Computed values

[HSE06] rock-salt HgTe in Fm-3m: calculated VBM–CBM gap = 0.0 eV [observed: HgTe (zincblende, F-43m): band gap = 0.0 eV (298 K, zero-gap, direct)]
[PET-OMat-S (machine-learned potential)] In4P3As in Cm: formation energy from the elements = -0.2 eV atom⁻¹
[PBE+U] Na2Ti4Cr2O13 in C2/m: maximum local spin moment = 2.380 Bohr magnetons
[r2SCAN] Sr5Hg4Al in P4/mmm, #123 (remark: doubtful: it includes the strain energy of another functional's geometry): formation energy from the elements = -0.5 eV atom⁻¹